DFT results

r2SCAN-D4//ωB97X-D3(BJ) run on intermediate complex in the ligand exchange VOCl3 + Al(C2H5)3 → VO(C2H5)Cl2 + Al(C2H5)2Cl in the gas phase, singlet, whose only reacting bonds are the old V-Cl and the new V-C (remark: not checked against measurements) finished: enthalpy at 298 K relative to the separated reactants = -49.3 kJ/mol
r2SCAN-D4//ωB97X-D3(BJ) (ωB97X-V for some structures) run on post-abstraction complex for ReF6 + CH3 → ReF5 + CH3F (gas phase), triplet (remark: not checked against measurements; strong spin-orbit coupling is left out) finished: enthalpy at 298 K relative to the separated reactants = -104.6 kJ/mol
PW6B95-D3(BJ)//ωB97X-D3(BJ) run on the product complex of the gas-phase protolysis Rh(CH2CHCHCH2)Cp + HI → Rh(CH2CHCHCH2)I + CpH, singlet (remark: not checked against measurements) finished: enthalpy at 298 K relative to the separated reactants = -44.7 kJ/mol
PW6B95-D3(BJ)//ωB97X-D3(BJ) run on product complex (PC) for the ligand exchange InF3(g) + SnCl4(g) → InClF2(g) + SnCl3F(g), singlet (remark: not checked against measurements) finished: enthalpy at 298 K relative to the separated reactants = -140.2 kJ/mol
ωB97M-V//ωB97X-D3(BJ) run on encounter complex for gas-phase conversion of Hf(CH3)I3 and Al(CH3)3 into Hf(CH3)2I2 and Al(CH3)2I by ligand exchange, singlet (remark: not checked against measurements) finished: enthalpy at 298 K relative to the separated reactants = -74.0 kJ/mol
PBE0-D3(BJ)//ωB97X-D3(BJ) run on the reactant complex of the gas-phase oxidative addition WCp2 + HF → WHCp2F, triplet (remark: not checked against measurements; strong spin-orbit coupling is left out) finished: enthalpy at 298 K relative to the separated reactants = -33.9 kJ/mol
PBE0-D3(BJ)//ωB97X-D3(BJ) run on encounter complex in the gas-phase protolytic reaction of PtCl2(CO)2 with H2O2 yielding Pt(OOH)Cl(CO)2 and HCl, singlet (remark: not checked against measurements) finished: enthalpy at 298 K relative to the separated reactants = -26.0 kJ/mol
r2SCAN-D4//ωB97X-D3(BJ) run on product complex (PC) for the ligand exchange TaBr5(g) + GeH4(g) → TaHBr4(g) + GeH3Br(g), singlet (remark: not checked against measurements) finished: enthalpy at 298 K relative to the separated reactants = 31.1 kJ/mol
PW6B95-D3(BJ)//ωB97X-D3(BJ) run on precursor complex for the gas-phase TaI5 + SiHCl → Ta(SiHClI)I4 insertion, singlet (remark: not checked against measurements) finished: enthalpy at 298 K relative to the separated reactants = -132.7 kJ/mol
PBE0-D3(BJ)//ωB97X-D3(BJ) run on reactant complex of the gas-phase oxidative addition WCp2 + SiH2Cl2 → W(SiH2Cl)Cp2Cl, triplet (remark: not checked against measurements; strong spin-orbit coupling is left out) finished: enthalpy at 298 K relative to the separated reactants = -48.8 kJ/mol
PBE0-D3(BJ)//ωB97X-D3(BJ) run on encounter complex in the gas-phase protolytic reaction of Al(C2H5)(OH)2 with H2O yielding Al(OH)3 and C2H6, singlet (remark: not checked against measurements) finished: enthalpy at 298 K relative to the separated reactants = -77.6 kJ/mol
PW6B95-D3(BJ)//ωB97X-D3(BJ) run on the product complex of the gas-phase abstraction InCl3 + GeH3 → InCl2 + GeH3Cl, doublet (remark: not checked against measurements) finished: enthalpy at 298 K relative to the separated reactants = -93.3 kJ/mol
r2SCAN-D4//ωB97X-D3(BJ) run on product complex of the gas-phase ligand exchange Ir(cod)Cp + Al(CH3)3 → Ir(CH3)(cod) + Al(CH3)2Cp, singlet; cod: 1,5-cyclooctadiene (remark: not checked against measurements) finished: enthalpy at 298 K relative to the separated reactants = -11.8 kJ/mol
PW6B95-D3(BJ)//ωB97X-D3(BJ) run on complex formed by PtF6 and SiH3N(CH3)2 in the gas phase before they exchange ligands to produce Pt(N(CH3)2)F5 and SiH3F, triplet (remark: not checked against measurements; strong spin-orbit coupling is left out) finished: enthalpy at 298 K relative to the separated reactants = -264.8 kJ/mol
PBE0-D3(BJ)//ωB97X-D3(BJ) run on product complex (PC) for the ligand exchange TiF4(g) + SiCl(CH3)3(g) → TiClF3(g) + SiF(CH3)3(g), singlet (remark: not checked against measurements) finished: enthalpy at 298 K relative to the separated reactants = -37.9 kJ/mol
ωB97M-V//ωB97X-D3(BJ) run on product complex (PC) for the ligand exchange WH3(O)F(g) + AlH3(g) → WH4(O)(g) + AlH2F(g), singlet (remark: not checked against measurements) finished: enthalpy at 298 K relative to the separated reactants = -186.7 kJ/mol
ωB97M-V//ωB97X-D3(BJ) run on the reactant complex of the gas-phase reaction Mo(cyclo[CH2CHCHCHCHCHCH])(CO)2 + Si(CH3)(OSiH3)3 → Mo(cyclo[CH2CHCHCHCHCHCH])(Si(OSiH3)3)(CH3)(CO)2, singlet; second reactant: a molecular model of a methyl; surface modeled: a low-k organosilicate (remark: not checked against measurements) finished: enthalpy at 298 K relative to the separated reactants = -123.7 kJ/mol
PBE0-D3(BJ)//ωB97X-D3(BJ) run on encounter complex in the gas-phase protolytic reaction of Nb(NH2)3F2 with NH3 yielding Nb(NH2)4F and HF, singlet (remark: not checked against measurements) finished: enthalpy at 298 K relative to the separated reactants = -54.4 kJ/mol
PBE0-D3(BJ)//ωB97X-D3(BJ) run on intermediate of the gas-phase ligand exchange Ti(N(CH3)2)2Cl2 + AlH3 → TiH(N(CH3)2)2Cl + AlH2Cl, singlet, with both the old and the new bonds (remark: not checked against measurements) finished: enthalpy at 298 K relative to the separated reactants = -97.4 kJ/mol
PW6B95-D3(BJ)//ωB97X-D3(BJ) run on intermediate in the gas-phase addition of BCl3 to MoOCl3 to form Mo(BCl2O)Cl4, doublet, with both the old and the new bonds (remark: not checked against measurements) finished: enthalpy at 298 K relative to the separated reactants = -20.2 kJ/mol
r2SCAN-D4//ωB97X-D3(BJ) run on reactant complex of the gas-phase insertion MoHCp(CO)3 + SiF2 → Mo(SiHF2)Cp(CO)3, singlet (remark: not checked against measurements) finished: enthalpy at 298 K relative to the separated reactants = -36.0 kJ/mol
ωB97M-V//ωB97X-D3(BJ) run on product complex (PC) for the ligand exchange WH2F4(g) + BH3(g) → WH3F3(g) + BH2F(g), singlet (remark: not checked against measurements) finished: enthalpy at 298 K relative to the separated reactants = -149.1 kJ/mol
PW6B95-D3(BJ)//ωB97X-D3(BJ) run on the reactant complex of the gas-phase insertion RhCl3 + SiF2 → Rh(SiClF2)Cl2, singlet (remark: not checked against measurements; a ground state's spin is unsure) finished: enthalpy at 298 K relative to the separated reactants = -53.9 kJ/mol
PBE0-D3(BJ)//ωB97X-D3(BJ) run on pre-reaction adduct of WO2Cl2 and HN(CH3)2 on the gas-phase protolysis path yielding WO2(N(CH3)2)Cl + HCl, singlet (remark: not checked against measurements) finished: enthalpy at 298 K relative to the separated reactants = -103.0 kJ/mol